SiSn [Fmmm, #69], (001) slab, 5.5 Å film, hydrogen-capped by r2SCAN+SOC → E_vac − E_VBM 5.0 eV
BaMgGe [P2_13, #198], (110) slab, 15.3 Å film by PBEsol → γ_surf 0.6 J/m^2